DFT results

Calculations on MgCdCu2O4 (Cmmm, #65) with SevenNet-0 (machine-learned potential) yield a highest zone-centre vibration of the computed cell of 528.8 cm⁻¹.